{"compound": "the reaction AlH(CH3)2* → AlH(CH3)* + CH3* on Al/Sc-terminated Al3Sc(111) precovered with 5.2 I per nm²", "system": "1.16 nm² cell", "method": "harmonic transition-state theory on rev-vdW-DF2", "remark": "this method missed its lab check on clean surfaces' barriers; only an estimate, as no saddle converged", "log10 k_b (s⁻¹ per site, unit coverages) at 300 °C": 4.5, "base-10 logarithm of the reaction probability per incident gas molecule at 300 °C, if not blocked by the layer": -3.9}
{"compound": "RuCl(CO)2(ads) → Ru(CO)2(ads) + Cl(ads) on the Ru(0001) surface", "method": "harmonic transition-state theory on RPBE//rev-vdW-DF2", "remark": "a ligand is bound by another atom than usual", "log10 k_b (s⁻¹ per site, unit coverages) at 300 °C": 11.4}
{"compound": "elementary step *SiHC(CH3)(NCH3)2 → *SiC(CH3)(NCH3)2 + *H on the Ni/Si-terminated (010) facet of NiSi in the cell setting with b < a < c", "method": "harmonic transition-state theory on RPBE//rev-vdW-DF2", "remark": "the surface itself rearranges; a pose that displaces a surface atom is lower", "log10 k_b (s⁻¹ per site, unit coverages) at 300 °C": 9.0}
{"compound": "H elimination from adsorbed SiH3CH3 to adsorbed SiH2CH3 on Si-terminated PtSi(011) (lattice axes b < a < c) carrying 5.1 F/nm²", "system": "cell cross-section 1.58 nm^2", "method": "harmonic transition-state theory on r²SCAN+rVV10//rev-vdW-DF2", "remark": "the same calculation in rev-vdW-DF2 missed its lab check on clean surfaces' barriers", "log10 k_b (s⁻¹ per site, unit coverages) at 300 °C": 9.4}
{"compound": "conversion of surface-bound N2O to surface-bound NO and one N adatom on Rh(111) with acac preadsorbed at an areal density of 1.9 nm⁻²", "system": "1.57 nm² cell, acac: acetylacetonate", "method": "harmonic transition-state theory on RPBE//rev-vdW-DF2", "log10 k_b (s⁻¹ per site, unit coverages) at 300 °C": -5.6, "base-10 logarithm of the reaction probability per incident gas molecule at 300 °C, if not blocked by the layer": -10.2}
{"compound": "the reaction H2* + I* → HI* + H* on Al-terminated Al3Ta(110) precovered with 6.5 I per nm²", "system": "1.4 nm² cell", "method": "harmonic transition-state theory on optB88-vdW//rev-vdW-DF2", "remark": "the same calculation in rev-vdW-DF2 missed its lab check on clean surfaces' barriers; the surface itself rearranges; the layer rearranges into a lower form than its reference; the layer has a lower arrangement that the search missed; the layer rearranges into a higher form than its reference, and a lower one may exist; only an estimate, as no saddle converged", "log10 k_b (s⁻¹ per site, unit coverages) at 300 °C": 2.2}
{"compound": "reaction Ni(CH3N(CH3)CH2C(CH3)O)(dmap)* → Ni(dmap)* + CH3N(CH3)CH2C(CH3)O* on Al-terminated NiAl(100)", "system": "dmap: 1-dimethylamino-2-propoxide", "method": "harmonic transition-state theory on rev-vdW-DF2", "remark": "this method missed its lab check on barriers; an earlier saddle may be higher", "log10 k_b (s⁻¹ per site, unit coverages) at 300 °C": -2.1}
{"compound": "elementary step H2* → 2H* on Ir(111) with an I precoverage of 5.8 × 10¹⁴ atoms/cm²", "system": "cell cross-section 1.03 nm^2", "method": "harmonic transition-state theory on optB88-vdW//rev-vdW-DF2", "remark": "the same calculation in rev-vdW-DF2 missed its lab check on clean surfaces' barriers; no saddle, as the path falls straight to the products", "log10 k_b (s⁻¹ per site, unit coverages) at 300 °C": 5.8, "base-10 logarithm of the reaction probability per incident gas molecule at 300 °C, if not blocked by the layer": -1.6}
{"compound": "elementary step CH3N(CH2)CH2CH(CH3)O* → CH3NCH2CH(CH3)O* + CH2* over Al/Cu-terminated CuAl2(101) (θ phase)", "method": "harmonic transition-state theory on optB88-vdW//rev-vdW-DF2", "remark": "the same calculation in rev-vdW-DF2 missed its lab check on barriers", "log10 k_b (s⁻¹ per site, unit coverages) at 300 °C": 0.1}
{"compound": "elementary step SiBr2Cl2* → SiBr2Cl* + Cl* on the Si-terminated (210) surface of HfSi (cell with b < c < a)", "method": "harmonic transition-state theory on RPBE//rev-vdW-DF2", "remark": "the saddle is mainly another motion than the bond's breaking", "log10 k_b (s⁻¹ per site, unit coverages) at 300 °C": -9.2, "log10 γ at 300 °C, γ = reaction probability per gas-surface collision": -9.2}
{"compound": "MoBr2* dissociation to MoBr* + Br* over the hexagonal MoSi2(10-11) surface with Si termination", "method": "harmonic transition-state theory on RPBE//rev-vdW-DF2", "remark": "the surface itself rearranges", "log10 k_b (s⁻¹ per site, unit coverages) at 300 °C": 7.3}
{"compound": "reaction H2O* + O* → 2 OH* on Al/Rh-terminated RhAl(110) precovered with 6.9 Al(CH3) per nm²", "system": "cell cross-section 1.01 nm^2", "method": "harmonic transition-state theory on r²SCAN+rVV10//rev-vdW-DF2", "remark": "the same calculation in rev-vdW-DF2 missed its lab check on clean surfaces' barriers; the surface itself rearranges; the layer rearranges into a higher form than its reference, and a lower one may exist; an adsorbed state may be short-lived", "log10 k_b (s⁻¹ per site, unit coverages) at 300 °C": 3.7}